Relaxed structures from a DFT study of these cases:
- an O vacancy with added H near the interface of HfO2 on Si(001)
- an O vacancy near the interface of HfO2 on Si(001)

They can include metastable forms and reference structures, such as a clean host or a free molecule. Learned potentials proposed many of the starting structures, and made any amorphous part.

A periodic cell (H5Hf39O89Si104, net moment 1 μB), relaxed in r2SCAN:
237
Lattice="10.8885 0 0 0 10.8885 0 -0.3885 -0.5417 31.6355" pbc="T T T"
O 1.328 9.343 0.147
O 1.209 4.139 0.24
Si 7.631 8.361 0.374
Si 0.166 10.48 0.411
Si 5.344 10.683 0.425
Si 2.419 3.062 0.536
Si -0.003 5.176 0.641
Si 7.443 3.162 0.728
Si 5.835 4.963 0.718
Si 2.385 8.211 0.692
Si 1.245 1.308 1.684
Si 9.321 9.466 1.683
Si 6.529 1.318 1.83
Si 9.312 4.014 1.911
Si 3.978 4.099 1.924
Si 6.696 6.782 1.896
Si 3.923 9.484 1.889
Si 1.14 6.733 1.972
Si 8.01 -0.033 3.108
Si 10.73 2.596 3.148
Si 2.553 0.008 3.187
Si 5.285 8.111 3.236
Si 10.624 8.141 3.201
Si 5.218 2.645 3.28
Si 2.59 5.432 3.277
Si 8.059 5.457 3.292
Si 9.356 1.292 4.542
Si 1.194 4.006 4.54
Si 1.155 9.511 4.527
Si 6.668 9.505 4.536
Si 3.878 1.308 4.638
Si 6.633 4.049 4.575
Si 3.915 6.792 4.634
Si 9.384 6.793 4.661
Si 5.294 -0.051 5.93
Si 10.698 -0.047 5.932
Si 8.009 2.677 5.913
Si 10.762 5.391 5.938
Si 2.521 8.159 5.929
Si 2.528 2.685 5.966
Si 5.275 5.404 5.961
Si 7.99 8.157 5.955
Si 1.163 1.32 7.304
Si 6.645 1.321 7.301
Si 3.906 4.045 7.328
Si 9.372 4.041 7.279
Si 1.207 6.765 7.321
Si 6.637 6.785 7.304
Si 3.912 9.491 7.287
Si 9.354 9.495 7.33
Si 2.552 -0.033 8.632
Si 8.02 5.42 8.626
Si 7.992 -0.033 8.688
Si 5.28 2.677 8.671
Si 10.712 2.693 8.661
Si 2.562 5.413 8.7
Si 5.257 8.126 8.656
Si 10.715 8.121 8.675
Si 3.888 1.313 10.022
Si 9.361 1.345 10.032
Si 1.181 4.04 10.05
Si 6.662 4.077 9.99
Si 9.36 6.748 10.041
Si 1.216 9.493 10.007
Si 6.601 9.485 10.036
Si 3.937 6.771 10.056
Si -0.13 -0.013 11.347
Si 5.226 -0.041 11.391
Si 2.545 2.67 11.403
Si 8.017 2.745 11.36
Si 5.309 5.39 11.389
Si 10.73 5.406 11.42
Si 2.566 8.141 11.383
Si 7.949 8.084 11.367
Si 6.575 1.426 12.641
Si 9.356 9.49 12.597
Si 3.943 4.02 12.737
Si 1.196 1.319 12.805
Si 9.371 4.054 12.808
Si 6.63 6.723 12.816
Si 1.255 6.755 12.751
Si 3.885 9.481 12.806
Si 7.991 0.045 13.797
Si 10.695 8.144 13.944
Si 5.266 2.686 14.14
Si 2.66 5.397 14.102
Si 5.226 8.076 14.147
Si 2.542 -0.031 14.199
Si -0.118 2.721 14.179
Si 8 5.368 14.207
Si 6.684 9.602 15.148
Si 9.234 1.317 15.301
Si 9.48 6.77 15.398
Si 1.112 9.418 15.423
Si 1.322 4.089 15.538
Si 3.958 1.299 15.586
Si 6.593 4.015 15.605
Si 3.931 6.71 15.647
Si 8.127 8.347 16.402
Si 10.326 10.601 16.54
Si 1.988 7.621 16.64
Si 5.563 -0.011 16.74
Si 0.345 5.881 16.695
Si 7.68 2.288 16.775
Si 2.922 2.966 16.915
Si 5.151 5.19 17.1
O 9.18 9.489 17.212
O 7.01 7.639 17.323
O 6.636 1.108 17.354
O 4.05 4.006 17.638
O 10.595 0.427 18.023
H 8.38 2.841 17.965
H 2.172 8.07 18.041
O 5.019 9.892 17.978
O -0.033 5.441 18.218
O 2.381 2.353 18.358
O 5.751 5.752 18.536
Hf 5.969 7.999 18.974
Hf 9.208 10.236 19.288
Hf 0.968 1.401 19.446
O 7.688 8.997 19.408
O 3.906 7.904 19.573
O 1.672 10.312 19.569
Hf 3.683 10.003 19.681
O 10.571 2.863 19.796
O 8.072 0.912 19.888
Hf 10.1 4.887 19.935
O 8.557 6.168 19.86
O 4.284 1.078 19.976
O 5.924 3.005 20.092
Hf 3.887 3.17 20.157
O 10.079 8.768 20.341
Hf 6.796 4.973 20.417
O 2.434 4.572 20.465
O 8.478 3.789 20.62
O 5.471 9.761 20.638
O 6.478 7.136 20.72
O 10.461 0.396 20.769
Hf 6.228 0.918 20.778
O 4.776 5.056 21.039
O 2.017 1.971 21.117
Hf 3.338 6.656 21.126
Hf 8.327 7.856 21.149
Hf 9.196 2.037 21.341
O 0.323 5.306 21.534
Hf 0.85 9.614 21.463
O 1.515 7.676 21.573
O 2.975 10.066 21.645
O 7.605 9.913 21.901
O 7.32 1.948 22.19
Hf 1.648 3.872 22.232
O 3.865 2.937 22.293
O 4.421 7.684 22.328
O 9.143 6.415 22.433
O 6.886 4.977 22.476
O 5.207 0.52 22.65
O -0.196 2.819 22.57
Hf 3.155 0.864 22.715
Hf 5.675 9.154 22.746
O 3.021 5.48 22.918
O 10.254 8.816 22.931
Hf 0.168 6.81 23.003
O 1.121 -0.076 23.164
Hf 4.995 4.555 23.198
O 7.389 7.976 23.245
O 9.198 0.766 23.428
H 1.962 2.247 23.656
Hf 8.599 9.732 23.729
O 0.876 5.067 24.037
Hf 7.833 6.013 24.011
Hf 0.115 1.465 24.073
Hf 6.798 1.504 24.105
O 1.669 7.764 24.349
O 5.945 3.249 24.355
O 6.652 10.377 24.428
O 3.271 -0.121 24.534
O 5.705 6.006 24.51
O 9.958 6.676 24.848
O 4.925 8.63 24.752
Hf 2.639 6.015 24.949
O 3.622 4.213 25.06
O 8.569 4.425 25.195
Hf 1.672 9.576 25.319
O 0.365 2.881 25.478
O 5.194 1.362 25.655
O 8.838 9.62 25.716
O 0.693 0.402 25.751
O 8.027 1.537 25.761
Hf 10.55 4.82 25.754
O 7.66 7.052 25.826
Hf 4.785 10.307 25.91
Hf 5.683 7.291 26.089
Hf 4.42 3.028 26.409
O 1.433 5.695 26.543
O 3.691 6.833 26.488
Hf 9.417 7.774 26.582
O 0.349 8.734 26.718
O 3.058 9.495 26.794
Hf 7.844 3.293 26.86
O 5.989 4.199 26.879
O 6.222 9.207 27.046
Hf 8.031 -0.132 27.332
Hf 0.528 1.836 27.338
O 2.546 2.691 27.34
O 9.843 3.393 27.304
O 9.91 5.998 27.507
O 9.843 0.517 27.856
O 4.506 0.31 27.962
O 7.125 1.7 28.029
Hf 2.397 6.69 28.142
O 6.147 6.736 28.097
O 8.922 8.916 28.222
O 1.456 0.232 28.52
O 4.774 2.951 28.75
O 7.878 4.315 28.732
O 3.723 5.277 28.662
Hf -0.061 9.743 28.71
Hf 5.899 4.893 28.884
Hf 3.134 9.943 28.853
Hf 10.138 4.629 29.015
O 1.636 8.479 28.996
O 0.563 2.976 29.072
O 6.939 -0.457 29.191
Hf 2.541 3.619 29.16
O 1.247 5.372 29.171
O 4.333 8.373 29.185
Hf 6.332 8.469 29.194
Hf 5.66 1.165 29.292
O 7.471 7.338 30.473
O 10.232 10.27 30.523
O 4.405 -0.088 30.617
O 2.803 2.416 30.732
O 5.391 4.857 30.788
H 7.24 2.284 30.871
O 9.807 5.122 30.895
H 2.652 6.997 31.165
O 6.061 8.986 31.542

A periodic cell (H5Hf39O89Si104, charge +3), relaxed in r2SCAN:
237
Lattice="10.8885 0 0 0 10.8885 0 -0.3885 -0.5417 31.6355" pbc="T T T"
O 1.298 9.335 0.108
O 1.23 4.13 0.194
Si 7.647 8.328 0.378
Si 0.162 10.49 0.436
Si 5.376 10.674 0.396
Si 2.428 3.046 0.533
Si 0.018 5.16 0.635
Si 7.452 3.15 0.696
Si 5.845 4.95 0.699
Si 2.369 8.211 0.658
Si 1.253 1.305 1.691
Si 9.32 9.455 1.68
Si 6.543 1.309 1.803
Si 3.922 9.482 1.842
Si 9.322 3.998 1.885
Si 3.983 4.098 1.905
Si 6.693 6.765 1.889
Si 1.147 6.729 1.954
Si 8.007 -0.044 3.095
Si 10.729 2.59 3.139
Si 2.565 -0.003 3.17
Si 5.278 8.109 3.207
Si 10.627 8.129 3.186
Si 5.222 2.636 3.252
Si 2.593 5.427 3.26
Si 8.064 5.439 3.271
Si 9.351 1.284 4.526
Si 1.192 4.005 4.522
Si 1.157 9.503 4.504
Si 6.658 9.498 4.515
Si 3.883 1.302 4.616
Si 6.633 4.038 4.551
Si 3.911 6.792 4.612
Si 9.382 6.783 4.639
Si 5.29 -0.056 5.912
Si 10.697 -0.055 5.909
Si 2.525 2.679 5.941
Si 8.003 2.67 5.894
Si 5.272 5.397 5.933
Si 10.757 5.386 5.92
Si 7.983 8.149 5.929
Si 2.515 8.153 5.91
Si 1.156 1.317 7.278
Si 6.637 1.317 7.282
Si 3.899 4.043 7.301
Si 9.362 4.038 7.256
Si 1.198 6.763 7.3
Si 6.628 6.779 7.278
Si 3.902 9.49 7.265
Si 9.346 9.488 7.302
Si 2.54 -0.036 8.614
Si 10.704 2.69 8.637
Si 8.006 5.414 8.605
Si 5.246 8.122 8.631
Si 7.984 -0.04 8.665
Si 5.269 2.675 8.651
Si 2.551 5.408 8.677
Si 10.703 8.117 8.655
Si 3.873 1.315 10.002
Si 9.351 1.343 10.006
Si 1.168 4.037 10.026
Si 6.648 4.075 9.973
Si 9.343 6.746 10.017
Si 3.924 6.77 10.031
Si 1.2 9.491 9.987
Si 6.588 9.481 10.009
Si 10.744 -0.012 11.333
Si 8.005 2.741 11.343
Si 5.212 -0.045 11.371
Si 2.527 2.671 11.389
Si 5.291 5.392 11.374
Si 10.709 5.401 11.401
Si 2.551 8.141 11.367
Si 7.93 8.081 11.351
Si 6.559 1.422 12.623
Si 9.332 9.493 12.577
Si 3.916 4.031 12.724
Si 1.227 6.76 12.729
Si 1.175 1.323 12.792
Si 9.351 4.052 12.795
Si 6.606 6.726 12.803
Si 3.868 9.483 12.789
Si 7.965 0.042 13.807
Si 10.671 8.152 13.944
Si 5.247 2.696 14.132
Si 2.627 5.399 14.112
Si 5.203 8.081 14.146
Si 2.523 -0.029 14.189
Si -0.144 2.719 14.179
Si 7.974 5.364 14.199
Si 6.659 9.6 15.162
Si 9.209 1.319 15.307
Si 9.452 6.765 15.39
Si 1.1 9.423 15.422
Si 3.932 1.312 15.576
Si 6.572 4.017 15.608
Si 1.29 4.077 15.553
Si 3.901 6.727 15.65
Si 8.106 8.341 16.413
Si 10.31 -0.283 16.549
Si 5.527 0.009 16.749
Si 0.315 5.88 16.702
Si 1.958 7.629 16.662
Si 7.653 2.291 16.794
Si 2.909 2.967 16.936
Si 5.12 5.197 17.101
O 9.171 9.48 17.228
O 6.972 7.636 17.321
O 6.602 1.115 17.384
O 4.014 4.026 17.661
O 10.57 0.439 18.036
H 8.353 2.84 17.988
O 4.952 9.951 18.016
H 2.104 8.073 18.071
O -0.066 5.449 18.231
O 2.428 2.344 18.417
O 5.718 5.752 18.547
Hf 5.925 7.993 18.96
Hf 9.193 10.204 19.292
Hf 0.946 1.396 19.443
O 7.663 8.971 19.394
O 3.854 7.89 19.581
O 1.642 10.325 19.579
Hf 3.627 9.943 19.693
O 8.063 0.875 19.889
O 10.573 2.871 19.862
Hf 10.05 4.883 19.924
O 8.5 6.144 19.878
O 5.828 2.944 20.034
Hf 3.799 3.183 20.161
O 4.137 1.053 20.287
Hf 6.741 4.939 20.388
O 10.043 8.758 20.414
O 2.381 4.63 20.495
O 8.428 3.755 20.567
O 5.43 9.745 20.625
Hf 6.206 0.911 20.745
O 6.407 7.12 20.704
O 10.455 0.391 20.757
O 1.966 2.065 21.135
O 4.742 4.993 21.058
Hf 3.29 6.631 21.137
Hf 8.247 7.821 21.125
Hf 9.186 2.016 21.323
Hf 0.786 9.63 21.493
O 0.227 5.308 21.565
O 1.48 7.673 21.582
O 2.884 9.997 21.688
O 7.572 9.786 21.89
O 7.253 1.985 22.108
Hf 1.546 3.939 22.23
O 4.399 7.649 22.328
O 3.753 2.949 22.425
O 6.893 5.024 22.442
Hf 3.277 0.874 22.536
O 9.16 6.545 22.501
O 5.269 0.454 22.668
O -0.27 2.777 22.72
Hf 5.646 9.096 22.73
O 3.001 5.476 22.932
O 1.062 0.419 23.066
Hf 0.19 6.859 23.064
O 10.433 8.95 23.085
O 9.02 0.637 23.204
Hf 5.014 4.542 23.225
O 7.332 7.947 23.306
H 1.608 0.114 23.828
Hf 8.557 9.627 23.752
Hf 6.891 1.508 24.034
O 0.892 5.083 24.046
Hf 7.822 5.985 24.024
Hf 10.464 1.538 24.34
O 6.118 3.289 24.303
O 1.727 7.761 24.416
O 3.132 -0.088 24.458
O 5.685 6.02 24.514
O 6.732 10.417 24.533
O 4.926 8.678 24.728
O 10.032 6.715 24.913
Hf 2.698 5.992 24.982
O 3.687 4.186 25.085
O 8.654 4.481 25.209
O 8.497 1.745 25.416
O 5.212 1.402 25.539
O 0.513 2.888 25.482
Hf 1.644 9.445 25.54
O 0.587 0.317 25.643
O 8.902 9.554 25.737
Hf -0.255 4.826 25.797
O 7.668 7.02 25.841
Hf 4.802 10.353 25.856
Hf 5.697 7.327 26.104
Hf 4.471 3.004 26.456
O 3.727 6.852 26.509
O 1.498 5.689 26.575
Hf 9.412 7.69 26.644
Hf 7.916 3.293 26.81
O 0.363 8.646 26.845
O 3.129 9.488 26.825
O 6.055 4.184 26.86
O 6.224 9.216 27.027
O 9.921 3.363 27.284
Hf 8.094 -0.281 27.357
Hf 0.607 1.795 27.374
O 2.608 2.65 27.378
O 9.95 5.952 27.547
O 7.127 1.565 27.706
O 4.542 0.329 27.918
O 9.888 0.466 27.855
O 6.198 6.735 28.092
Hf 2.482 6.682 28.213
O 8.938 8.873 28.273
O 1.495 0.192 28.48
O 3.791 5.233 28.644
O 4.883 2.931 28.739
O 7.936 4.225 28.696
Hf -0.029 9.722 28.799
Hf 5.969 4.879 28.881
Hf 3.203 9.942 28.897
Hf 10.196 4.573 29.043
O 1.699 8.493 29.043
O 0.614 2.923 29.074
O 7.008 -0.478 29.185
Hf 5.753 1.141 29.227
Hf 2.591 3.598 29.193
O 1.307 5.336 29.185
O 4.339 8.316 29.153
Hf 6.35 8.439 29.235
O 4.48 -0.106 30.541
O 7.48 7.29 30.47
O 10.229 10.333 30.55
O 2.833 2.373 30.731
H 7.222 2.264 30.821
O 5.429 4.851 30.763
O 9.822 5.108 30.883
H 2.628 6.994 31.124
O 6.078 8.959 31.497

A periodic cell (H5Hf39O89Si104, charge +3), relaxed in r2SCAN:
237
Lattice="10.8885 0 0 0 10.8885 0 -0.3885 -0.5417 31.6355" pbc="T T T"
O 1.332 9.344 0.108
O 1.26 4.132 0.192
Si 7.649 8.324 0.36
Si 0.174 10.478 0.435
Si 5.361 10.646 0.423
Si 2.457 3.045 0.511
Si 0.046 5.163 0.614
Si 7.461 3.134 0.698
Si 5.864 4.937 0.7
Si 2.384 8.206 0.662
Si 1.272 1.302 1.673
Si 9.329 9.442 1.673
Si 6.549 1.293 1.803
Si 9.341 3.999 1.863
Si 4 4.088 1.902
Si 6.709 6.758 1.881
Si 3.929 9.459 1.872
Si 1.159 6.723 1.953
Si 10.747 2.588 3.123
Si 8.02 10.833 3.092
Si 2.57 -0.008 3.171
Si 5.296 8.09 3.216
Si 10.635 8.12 3.184
Si 5.235 2.625 3.252
Si 2.607 5.418 3.254
Si 8.082 5.431 3.26
Si 9.368 1.28 4.513
Si 1.206 3.996 4.516
Si 6.649 4.03 4.544
Si 1.164 9.496 4.503
Si 6.673 9.488 4.516
Si 3.893 1.294 4.615
Si 3.925 6.776 4.614
Si 9.393 6.772 4.637
Si 5.303 -0.066 5.91
Si 10.707 -0.061 5.906
Si 2.537 2.672 5.939
Si 8.018 2.661 5.888
Si 5.287 5.383 5.933
Si 10.771 5.376 5.917
Si 2.527 8.144 5.906
Si 7.997 8.138 5.93
Si 1.168 1.309 7.276
Si 6.651 1.309 7.278
Si 3.912 4.032 7.302
Si 9.376 4.029 7.253
Si 1.21 6.753 7.297
Si 6.641 6.769 7.277
Si 3.914 9.48 7.262
Si 9.358 9.481 7.301
Si 2.553 -0.044 8.611
Si 10.716 2.682 8.636
Si 8.02 5.404 8.604
Si 5.258 8.113 8.63
Si 7.996 -0.048 8.665
Si 5.283 2.664 8.65
Si 2.564 5.4 8.676
Si 10.716 8.109 8.653
Si 3.886 1.303 10.001
Si 9.363 1.335 10.005
Si 1.18 4.028 10.026
Si 6.661 4.064 9.971
Si 9.355 6.737 10.015
Si 3.936 6.761 10.03
Si 1.214 9.483 9.984
Si 6.6 9.472 10.01
Si -0.131 -0.02 11.33
Si 8.016 2.731 11.344
Si 5.223 -0.056 11.376
Si 2.54 2.661 11.388
Si 5.303 5.381 11.372
Si 10.72 5.393 11.402
Si 2.564 8.134 11.365
Si 7.942 8.071 11.351
Si 6.571 1.413 12.627
Si 9.346 9.486 12.573
Si 3.93 4.021 12.723
Si 1.239 6.756 12.726
Si 1.19 1.312 12.791
Si 9.362 4.043 12.795
Si 6.617 6.716 12.801
Si 3.879 9.471 12.795
Si 7.98 0.032 13.807
Si 10.684 8.149 13.943
Si 5.256 2.684 14.137
Si 2.64 5.394 14.104
Si 5.215 8.067 14.149
Si 2.533 -0.039 14.196
Si -0.13 2.708 14.175
Si 7.983 5.355 14.199
Si 6.673 9.587 15.16
Si 9.226 1.307 15.308
Si 9.461 6.762 15.383
Si 1.107 9.416 15.432
Si 1.304 4.075 15.54
Si 3.944 1.298 15.585
Si 6.581 4.007 15.612
Si 3.908 6.711 15.655
Si 8.118 8.332 16.419
Si 10.312 10.594 16.565
Si 0.322 5.874 16.686
Si 1.967 7.618 16.664
Si 5.549 -0.008 16.751
Si 7.67 2.281 16.791
Si 2.907 2.958 16.93
Si 5.125 5.178 17.111
O 9.17 9.475 17.242
O 6.991 7.619 17.328
O 6.628 1.098 17.381
O 4.03 3.993 17.684
H 8.368 2.831 17.986
O 4.984 9.912 18.005
O 10.558 0.433 18.052
H 2.11 8.05 18.077
O -0.076 5.446 18.211
O 2.378 2.355 18.396
O 5.718 5.744 18.554
Hf 5.929 7.994 18.952
Hf 9.169 10.232 19.31
O 7.642 8.995 19.406
Hf 0.929 1.41 19.455
O 3.869 7.917 19.574
O 1.644 10.338 19.608
Hf 3.65 9.995 19.687
O 8.047 0.922 19.925
O 10.557 2.893 19.868
Hf 10.038 4.908 19.908
O 8.489 6.169 19.868
O 4.191 1.082 20.108
O 5.845 2.981 20.107
Hf 3.805 3.173 20.126
O 2.386 4.625 20.442
Hf 6.731 4.963 20.409
O 10.031 8.784 20.404
O 8.423 3.787 20.603
O 6.403 7.128 20.714
O 5.427 9.78 20.654
O 10.425 0.415 20.776
Hf 6.188 0.939 20.793
O 1.964 2.034 21.131
O 4.722 5.02 21.054
Hf 3.306 6.681 21.125
Hf 8.243 7.846 21.134
Hf 9.16 2.051 21.333
O 0.244 5.355 21.516
Hf 0.799 9.661 21.496
O 1.487 7.709 21.578
O 2.931 10.039 21.688
O 7.578 9.85 21.901
O 7.275 1.978 22.2
Hf 1.577 3.97 22.167
O 4.387 7.684 22.34
O 3.684 2.958 22.427
O 6.849 4.966 22.481
O 9.124 6.492 22.474
O 5.199 0.514 22.667
Hf 3.18 0.843 22.672
O -0.17 2.785 22.691
Hf 5.633 9.152 22.749
O 2.997 5.505 22.91
Hf 0.16 6.878 23.019
O 10.337 8.917 23.035
O 1.078 0.207 23.117
Hf 4.947 4.548 23.2
O 7.32 7.949 23.269
O 9.075 0.695 23.361
Hf 8.531 9.638 23.756
O 0.879 5.138 24.01
Hf 7.804 5.981 24.008
Hf -0.139 1.381 24.134
Hf 6.824 1.494 24.129
O 5.856 3.215 24.376
O 1.701 7.82 24.371
O 6.653 10.378 24.427
O 5.636 5.991 24.522
O 3.216 0.006 24.561
O 4.886 8.663 24.754
Hf 2.695 6.086 24.948
O 9.992 6.736 24.877
O 3.503 4.163 25.093
O 8.641 4.425 25.151
H 1.716 3.198 25.268
O 0.774 2.959 25.393
Hf 1.642 9.581 25.405
O 5.321 1.338 25.741
O 8.199 1.577 25.677
O 8.83 9.618 25.737
O 0.614 0.434 25.762
Hf -0.28 4.922 25.752
O 7.669 7.029 25.808
Hf 4.763 10.322 25.937
Hf 5.705 7.324 26.096
Hf 4.534 3.05 26.394
O 1.484 5.762 26.526
O 3.741 6.852 26.503
Hf 9.406 7.776 26.618
O 0.326 8.758 26.74
O 3.038 9.512 26.814
Hf 7.956 3.28 26.855
O 6.109 4.205 26.85
O 6.215 9.208 27.037
O 10.013 3.366 27.155
Hf 8.069 -0.149 27.367
O 2.617 2.65 27.357
Hf 0.638 1.771 27.451
O 9.944 5.992 27.492
O 9.874 0.507 27.906
O 4.511 0.279 27.992
O 7.163 1.676 27.968
O 6.205 6.735 28.086
Hf 2.514 6.716 28.194
O 8.925 8.912 28.255
O 1.474 0.218 28.568
O 3.827 5.258 28.642
O 4.862 2.947 28.694
O 8.012 4.267 28.698
Hf -0.064 9.718 28.786
Hf 5.995 4.886 28.878
Hf 3.16 9.93 28.928
Hf 10.22 4.607 29.006
O 1.641 8.479 29.006
O 0.613 2.957 29.094
O 1.336 5.351 29.128
O 4.291 8.282 29.116
O 6.955 -0.471 29.186
Hf 2.632 3.62 29.159
Hf 6.323 8.451 29.221
Hf 5.703 1.155 29.292
O 7.474 7.301 30.446
O 4.419 -0.15 30.587
O 10.212 10.297 30.553
O 2.867 2.396 30.706
H 7.224 2.26 30.824
O 5.465 4.824 30.757
O 9.887 5.134 30.849
H 2.643 6.995 31.124
O 6.061 8.941 31.496

A periodic cell (H5Hf39O89Si104, charge +3), relaxed in r2SCAN:
237
Lattice="10.8885 0 0 0 10.8885 0 -0.3885 -0.5417 31.6355" pbc="T T T"
O 1.323 9.335 0.122
O 1.243 4.134 0.194
Si 7.655 8.333 0.363
Si 0.178 10.483 0.43
Si 5.372 10.66 0.413
Si 2.444 3.052 0.522
Si 0.031 5.165 0.629
Si 7.458 3.145 0.7
Si 5.858 4.949 0.7
Si 2.386 8.204 0.666
Si 1.267 1.305 1.679
Si 9.33 9.454 1.672
Si 6.548 1.303 1.805
Si 9.333 3.999 1.878
Si 3.994 4.096 1.904
Si 6.708 6.767 1.881
Si 3.931 9.47 1.861
Si 1.157 6.725 1.958
Si 8.017 -0.049 3.092
Si 10.741 2.588 3.131
Si 2.57 -0.004 3.169
Si 5.293 8.1 3.213
Si 10.633 8.127 3.183
Si 5.23 2.633 3.252
Si 2.603 5.423 3.261
Si 8.074 5.438 3.266
Si 9.362 1.283 4.519
Si 1.201 4 4.52
Si 6.642 4.037 4.547
Si 1.163 9.502 4.503
Si 6.67 9.495 4.516
Si 3.89 1.3 4.615
Si 3.922 6.785 4.614
Si 9.39 6.78 4.637
Si 5.298 -0.06 5.91
Si 10.703 -0.058 5.907
Si 2.532 2.675 5.941
Si 8.011 2.666 5.89
Si 5.28 5.391 5.934
Si 10.765 5.381 5.918
Si 2.522 8.15 5.907
Si 7.992 8.144 5.93
Si 1.162 1.313 7.277
Si 6.644 1.314 7.279
Si 3.905 4.038 7.302
Si 9.368 4.034 7.254
Si 1.205 6.759 7.297
Si 6.635 6.775 7.278
Si 3.908 9.486 7.263
Si 9.353 9.485 7.302
Si 2.546 -0.04 8.612
Si 10.708 2.685 8.636
Si 8.012 5.409 8.604
Si 5.251 8.117 8.63
Si 7.989 -0.044 8.664
Si 5.276 2.669 8.65
Si 2.557 5.404 8.676
Si 10.71 8.113 8.654
Si 3.879 1.308 10.002
Si 9.355 1.339 10.005
Si 1.172 4.032 10.024
Si 6.653 4.069 9.971
Si 9.348 6.741 10.015
Si 3.929 6.765 10.03
Si 1.206 9.488 9.984
Si 6.593 9.477 10.008
Si 10.747 -0.018 11.331
Si 8.007 2.735 11.344
Si 7.933 8.075 11.35
Si 5.216 -0.052 11.374
Si 2.53 2.665 11.387
Si 5.295 5.385 11.372
Si 10.712 5.395 11.401
Si 2.557 8.137 11.364
Si 6.562 1.417 12.626
Si 9.335 9.488 12.575
Si 3.919 4.025 12.721
Si 1.229 6.76 12.723
Si 1.178 1.317 12.79
Si 9.353 4.045 12.795
Si 6.609 6.72 12.801
Si 3.872 9.475 12.792
Si 7.97 0.036 13.807
Si 10.674 8.147 13.942
Si 5.243 2.687 14.134
Si 2.629 5.399 14.102
Si 5.206 8.071 14.148
Si 2.523 -0.036 14.189
Si -0.141 2.711 14.178
Si 7.974 5.357 14.197
Si 6.663 9.592 15.16
Si 9.214 1.311 15.312
Si 9.455 6.757 15.386
Si 1.099 9.418 15.424
Si 1.293 4.081 15.54
Si 3.927 1.3 15.581
Si 6.569 4.01 15.606
Si 3.897 6.715 15.652
Si 8.111 8.331 16.409
Si 10.311 10.598 16.56
Si 5.529 -0.004 16.748
Si 0.316 5.875 16.701
Si 1.957 7.624 16.665
Si 7.651 2.285 16.789
Si 2.894 2.963 16.926
Si 5.114 5.181 17.103
O 9.175 9.465 17.235
O 6.981 7.619 17.317
O 6.6 1.109 17.374
O 4.021 3.994 17.687
H 8.345 2.838 17.984
O 4.962 9.92 18.006
O 10.565 0.423 18.051
H 2.1 8.07 18.074
O -0.066 5.441 18.23
O 2.366 2.369 18.398
O 5.706 5.749 18.544
Hf 5.919 7.994 18.94
Hf 9.187 10.186 19.297
O 7.651 8.969 19.396
Hf 0.932 1.411 19.461
O 3.857 7.913 19.571
O 1.629 10.34 19.62
Hf 3.625 9.98 19.691
O 10.517 2.856 19.836
O 8.011 0.871 19.869
Hf 10.052 4.883 19.924
O 8.504 6.149 19.882
O 4.152 1.085 20.105
O 5.841 2.972 20.052
Hf 3.828 3.185 20.096
Hf 6.736 4.959 20.395
O 10.031 8.772 20.442
O 2.421 4.66 20.455
O 8.419 3.767 20.594
O 5.415 9.769 20.637
O 6.396 7.12 20.688
O 10.412 0.402 20.767
Hf 6.14 0.904 20.762
O 4.75 5.008 21.067
Hf 3.328 6.689 21.138
Hf 8.233 7.823 21.132
Hf 9.077 1.972 21.241
O 1.928 2.092 21.153
O 0.256 5.303 21.547
Hf 0.797 9.683 21.538
O 1.501 7.71 21.59
O 2.911 10.053 21.703
O 7.573 9.838 21.887
O 7.235 1.958 22.127
Hf 1.69 3.989 22.187
O 4.405 7.697 22.342
O 3.722 2.951 22.43
O 6.907 5.017 22.452
O 9.171 6.527 22.483
O 5.199 0.485 22.661
Hf 3.16 0.85 22.709
O 10.568 2.892 22.718
Hf 5.645 9.159 22.761
O 3.03 5.497 22.923
Hf 0.204 6.866 23.044
O 1.069 0.369 23.075
H 10.131 3.671 23.099
O 10.413 8.95 23.099
Hf 5.026 4.538 23.223
O 9.031 0.702 23.308
O 7.343 7.952 23.26
Hf 8.55 9.632 23.745
O 0.895 5.067 24.011
Hf 7.843 5.996 24.026
Hf 6.886 1.485 24.086
Hf -0.197 1.319 24.297
O 6.067 3.253 24.303
O 1.74 7.753 24.385
O 5.713 6.011 24.514
O 6.681 10.371 24.451
O 3.211 -0.053 24.559
O 4.91 8.664 24.755
O 10.034 6.693 24.888
Hf 2.709 6 24.985
O 3.69 4.191 25.078
O 8.679 4.409 25.127
O 0.484 2.834 25.398
Hf 1.708 9.492 25.445
O 5.297 1.38 25.639
O 8.296 1.575 25.64
O 8.901 9.613 25.716
O 0.625 0.296 25.777
Hf -0.244 4.824 25.777
O 7.697 7.047 25.816
Hf 4.813 10.338 25.918
Hf 5.719 7.323 26.1
Hf 4.497 3.015 26.454
O 3.743 6.844 26.501
O 1.507 5.678 26.557
Hf 9.455 7.742 26.62
Hf 7.933 3.281 26.838
O 0.399 8.669 26.78
O 3.114 9.483 26.832
O 6.083 4.191 26.854
O 6.245 9.216 27.029
Hf 8.109 -0.167 27.345
O 9.954 3.388 27.255
Hf 0.624 1.822 27.384
O 2.606 2.683 27.356
O 9.955 5.976 27.509
O 9.894 0.522 27.889
O 7.151 1.656 27.895
O 4.54 0.322 27.955
O 6.211 6.741 28.083
Hf 2.502 6.715 28.206
O 8.965 8.921 28.233
O 1.505 0.228 28.514
O 4.861 2.95 28.721
O 7.968 4.267 28.699
O 3.808 5.265 28.654
Hf -0.023 9.744 28.773
Hf 5.986 4.891 28.879
Hf 3.188 9.951 28.913
Hf 10.208 4.614 29.028
O 1.684 8.504 29.037
O 0.622 2.963 29.075
O 4.331 8.312 29.133
O 6.989 -0.463 29.177
Hf 2.607 3.628 29.181
O 1.321 5.373 29.169
Hf 6.348 8.459 29.217
Hf 5.734 1.158 29.281
O 7.489 7.31 30.451
O 10.245 10.308 30.541
O 4.451 -0.123 30.572
O 2.852 2.399 30.72
H 7.228 2.269 30.826
O 5.455 4.842 30.761
O 9.849 5.13 30.876
H 2.646 6.992 31.13
O 6.077 8.957 31.497
